Q: What does anisotropic Eliashberg theory in PBEsol give for RhCu2 [#164]?
A: The T_c (aniso. Eliashberg) is 0.1 K.